Computed values

r2SCANh run on brownmillerite-type Sr2In2O5 finished: energy of formation = -2.4 eV/atom
r2SCAN meta-GGA run on tetragonal Pr2Mn3CoGe4 [P-4m2, tetragonal] finished: volume = 19 Å³/atom